- GdNbIr2Sb2 (space group I-42d): DFT-r2SCAN formation energy per atom -0.9 eV atom⁻¹
- CoCl2·2H2O (space group Immm): DFT-r2SCAN formation energy per atom -1.0 eV atom⁻¹ [measured: CoCl2(H2O)2 (C2/m): formation enthalpy -220.6 kcal/mol, or -1.063 eV/atom (298.15 K)]
- C5H4OS2 (space group P-1): r2SCAN+D4 formation energy per atom -0.1 eV atom⁻¹
- LiCo3C (space group Pm-3m): DFT-r2SCAN formation energy per atom 0.1 eV atom⁻¹